Simulation summary

## TS1 structure on the aqueous-phase pathway for In–O scission of InCl2(H2O)-OIn(OH)2(H2O) (a molecular model of In2O3) by the HF2⁻ anion, 3 further explicit waters, etchant at 1 mol/L, a path on which the metal first binds the new group; at this point: In-F forms
B3LYP-D4/C-PCM results
distance between the central In and the leaving O: 2.171 Å
imaginary frequency magnitude: 95 cm⁻¹
d(In–F) of the forming bond: 2.974 Å
entering group–reaction centre–leaving group angle: 85 deg